{"formula": "Rb8In27Sb19", "sg": "R3", "case": "temperature: 150", "xc": "r²SCAN+rVV10", "maximum directional lattice thermal conductivity at 150 K from the Boltzmann transport equation with r2SCAN [W m⁻¹ K⁻¹]": 0.76, "average lattice thermal conductivity κL at 150 K without isotope scattering (Boltzmann transport equation, r2SCAN) [W m⁻¹ K⁻¹]": 0.73, "4-phonon to total scattering rate ratio for heat-carrying modes (phonon BTE, r2SCAN, 150 K) [%]": 14.3, "r2SCAN BTE mean free path Λ50 at 50% thermal conductivity accumulation at 150 K [nm]": 52.6, "aa component of the lattice thermal conductivity tensor at 150 K (BTE with r2SCAN force constants) [W m⁻¹ K⁻¹]": 0.71, "lattice thermal conductivity along the b axis at 150 K (BTE, r2SCAN) [W m⁻¹ K⁻¹]": 0.71}